DFT results

1. orthorhombic PdS2 (space group Pbca), neutral S vacancy, S-rich: r2SCAN+rVV10 unrelaxed formation energy 2.32 eV, change of net moment 0.0 μB
2. La3V2N6 (space group I4/mmm), (1 0 3) surface, top layer La, then 2 N: r²SCAN work function 2.46 eV
3. magnesium thioaluminate (space group Pnma), substitutional N impurity at the S site, Wyckoff position 4c at (0.42, 0.25, 0.29): r2SCAN with HSE06 band edges (remark: further charges may be stable) zero phonon line (electron capture at charge 0) 3.11 eV, relaxation energy (electron capture at charge 0) 1.11 eV, mean phonon energy (electron capture at charge 0) 39 meV, lower bound on the Huang Rhys factor (electron capture at charge 0) 28.0, classical barrier to nonradiative capture (electron capture at charge 0) 0.91 eV, emission peak if radiative (electron capture at charge 0) 2.00 eV
4. Ag1−xRhx (x = 0.508) (space group Fm-3m), disordered solid solution: r²SCAN mean nearest neighbour distances (Ag–Ag) 2.80 Å, mean nearest neighbour distances (Ag–Rh) 2.82 Å, mean nearest neighbour distances (Rh–Rh) 2.73 Å
5. RhAsO4 (space group I4_1md), (1 0 1) surface, top layer half a layer of As, then O: r²SCAN mean surface energy 1.12 J/m², mean tensile surface stress averaged over directions 0.1 N/m
6. Bi3Ga5O12 (space group Ia-3d), vacant Ga site, position 24d, fractional coordinates 0.38, 0, 0.25, growth limit with the lowest E_form for this defect: r2SCAN with HSE06 band edges formation energy with Fermi level at valence band top (charge +2) 2.31 eV, formation energy with Fermi level at valence band top (charge +1) 2.96 eV, formation energy with Fermi level at valence band top (charge -3) 6.26 eV
7. rutile SnO2 (space group P42/mnm), Ta on Sn's site next to a vacancy of O: r²SCAN lowest energy found relative to the nearest pair (charge +3, 3.61 Å apart) -0.23 eV, lowest energy found relative to the nearest pair (charge +3, 3.81 Å apart) -0.05 eV, lowest energy found relative to the nearest pair (charge +3, 4.26 Å apart) -0.26 eV, lowest energy found relative to the nearest pair (charge +3, 4.67 Å apart) -0.11 eV, lowest energy found relative to the nearest pair (charge +3, 4.83 Å apart) -0.26 eV
8. hafnia (space group Pca2_1), Zr–vacancy complex (Zr_Hf–Va_Hf): r²SCAN (remark: Zr_Hf–v_Hf(-4) may not be converged; Zr_Hf–v_Hf can rearrange into a lower defect) transition level above valence band (-2/-4) 1.10 eV